t-phase Hf0.5Zr0.5O2 (P42/nmc) with 12.5% Lu (cation-site basis) and 3.12% compensating O vacancies (O-site basis), zero pressure, one Hf14Zr14Lu4O62 SQS
functional: HSE06
remark: the same calculation in r2SCAN+rVV10 missed its lab check
mean static k value at fixed strain: 31.1
smallest principal component of the clamped static dielectric tensor: 24.8
intermediate principal low-frequency dielectric constant at constant strain, ionic plus electronic: 33.2
largest principal low-frequency dielectric constant, clamped (fixed strain): 35.3

MnP-type NiSi with Ni substituted on Si sites at the (101) twin boundary, interface area per antisite atom A = 1.01 nm²
functional: r2SCAN
remark: not checked against measurements; the fracture surfaces are metastable
change in interfacial cohesion per antisite atom from the Rice-Wang thermodynamic model (negative = embrittling), antisite atom staying in the site where the cleavage finds it: -0.35 eV
change in the work of separation per area (antisite atom left where the cleavage finds it): -0.06 J/m²
free-surface segregation energy from a substitutional site in bulk NiSi (negative if bound) (antisite atom left where the cleavage finds it): -0.63 eV